First-principles data

compound; method; formation energy [eV per atom]; lab value
beta-lead difluoride; revTPSS; -2.3; formation enthalpy = -675.99 kJ/mol, or -2.3354 eV/atom (beta, 298.15 K)